First-principles data

Q: What does RPBE ΔSCF on r2SCAN+rVV10 geometries give for a C atom (in C6H15NSi; bonded to H, N and 2 C; one of 2 alike) of reacted SiH3(NiPr2) (split into C6H15NSi (on Al and Ru) and 2 × H (on Ru)) on bare RuAl(110) (coverage 1.00 per nm²) (remark: not checked against measurements; other products may be lower)?
A: The core-level C 1s binding-energy shift (relative to C bonded to H, N and 2 C in gaseous SiH3(NiPr2), after adding the adsorbate-free surface's work function) is -1.16 eV.

Q: What does r2SCAN+rVV10 give for the polar o-phase of ZrO2 (Pca2_1) with Ge substituting 6.25% of the cations and 3.12% of the O sites left vacant without charge compensation (fully relaxed, single Zr30Ge2O62 SQS)?
A: The mean Bader charge of Ge is 1.34 e, the mean Bader charge of Zr is 2.68 e and the mean Bader charge of O is -1.34 e.

Q: What does PBEsol ΔSCF on r2SCAN+rVV10 geometries give for an N atom (bonded to H and 2 C, and to Hf of the surface; donating an H bond to O) of intact adsorbed HNMe2 on hydroxylated monoclinic HfO2(-111), with 2.3 terminal OH and 2.3 bridging OH per nm² (coverage 0.76 per nm²) (remark: its lab check passed, but had no case like this)?
A: The core-level N 1s binding energy (from the vacuum level of the adsorbate-free surface, calibrated to one measured line) is 404.62 eV.

Q: What does HSE06 give for Si on Ge's site in rutile GeO2 in P42/mnm (in its lowest form at each charge) (remark: not checked against measurements)?
A: The change in formation energy at a hydrostatic volume change of -1.5% (charge 0) is -110 meV, the change in formation energy at a hydrostatic volume change of +1.5% (charge 0) is 104 meV, the change in formation energy at -2% biaxial strain in the (001) plane (charge 0) is -158 meV, the change in formation energy at +2% biaxial strain in the (001) plane (charge 0) is 116 meV, the change in formation energy at -1% strain under uniaxial stress along [100] (charge 0) is -18 meV and the change in formation energy at +1% strain under uniaxial stress along [100] (charge 0) is 19 meV.

Task: estimate the PW6B95-D3(BJ)//ωB97X-D3(BJ) result for gaseous IrH(acac)(NH2) (acac: acetylacetonate).
Answer: energy of the triplet relative to the singlet 36.9 kJ/mol

Task: estimate the DD-PBE0 result for interstitial O in amorphous In-Ga oxide (In:Ga = 3:1) (at a site where it rests at charge 0 as a peroxide ion, with O bonded to In at 2.12 Å, In at 2.24 Å, and O bonded to In at 2.20 Å, In at 2.28 Å) (remark: a learned potential made the glass; not checked against measurements, and a related check on crystals missed; a single hole may be bound too weakly; one site in one model).
Answer: transition level below conduction band (0/-1) 0.42 eV, transition level below conduction band (-1/-2) 1.19 eV, transition level above valence band (0/-1) 2.57 eV and transition level above valence band (-1/-2) 1.80 eV

Q: What does r2SCAN+rVV10//rev-vdW-DF2 give for COOH(ads) → CO2(ads) + H(ads) on Si-terminated C54-phase TiSi2(111) (remark: not checked against measurements)?
A: The reaction energy (each species adsorbed separately) is -0.19 eV.

Q: What does RPBE on r2SCAN+rVV10 geometries give for a ferroelectric Pca2_1 Hf0.5Zr0.5O2(001) film sandwiched between W(110) electrodes under short-circuit conditions (8 cation planes thick, ordered alloy, bcc W strained to fit the film, abrupt single-domain model, polarization counted from cubic fluorite, with 1/2 O added and 1/2 H added for each outermost cation at its top interface, polarized toward the top interface) (remark: the same calculation in HSE06 missed its lab check)?
A: The electron barrier (interface that the polarization points away from) is 1.37 eV, the electron barrier (interface that the polarization points toward) is 1.45 eV, the hole barrier (interface that the polarization points away from) is 2.79 eV and the hole barrier (interface that the polarization points toward) is 2.70 eV.